| compound | system | functional | remark | result |
|---|---|---|---|---|
| hydroxylated α-Al2O3(0001) slab carrying 15.3 bridging OH groups per square nanometer of surface | Al atom (bonded to F and 2 C, and to O of the surface) of intact adsorbed AlMe2F, surface concentration Γ = 0.73 nm⁻² | PBEsol ΔSCF on r2SCAN+rVV10 geometries | its lab check passed, but had no case like this | core-level Al 2p3/2 binding-energy shift (relative to the substrate's own line) 0.31 eV |
| clean RuAl(110) surface | surface Al atom (bonded to 6 Ru and 3 Al, and to 2 C and Co of the adsorbate; 0.2 Å below the adsorbate-free surface's top heavy atom) beside intact adsorbed dicobalt hexacarbonyl tert-butylacetylene, surface concentration Γ = 1.00 nm⁻² | RPBE ΔSCF on r2SCAN+rVV10 geometries | its lab check passed, but had no case like this; at best metastable, as a reacted form is lower | core-level Al 2p3/2 binding-energy shift (relative to the substrate's own line) 0.67 eV |
| clean AlN(10-10) surface | surface Al atom (bonded to 3 N, and to O of the adsorbate; 0.1 Å above the adsorbate-free surface's top heavy atom) beside reacted MeOH (split into CH3O (on Al) and H (on N)), surface concentration Γ = 1.08 nm⁻² | r2SCAN ΔSCF on r2SCAN+rVV10 geometries | its lab check passed, but had no case like this; other products may be lower | core-level Al 2p3/2 binding-energy shift (relative to the substrate's own line) 0.31 eV; initial-state part of the Al 2p3/2 shift (relative to the substrate's own line) -0.07 eV; final-state (screening) part of the Al 2p3/2 shift (relative to the substrate's own line) 0.38 eV |
| clean NiAl(110) surface | surface Al atom (bonded to 6 Ni and 3 Al, and to Cl and P of the adsorbate; level with the adsorbate-free surface's top heavy atom) beside reacted PCl3 (split into P (on Al and Ni) and 3 × Cl (on Al and Ni)), surface concentration Γ = 1.08 nm⁻² | RPBE ΔSCF on r2SCAN+rVV10 geometries | its lab check passed, but had no case like this; other products may be lower | core-level Al 2p3/2 binding-energy shift (relative to the substrate's own line) 0.68 eV |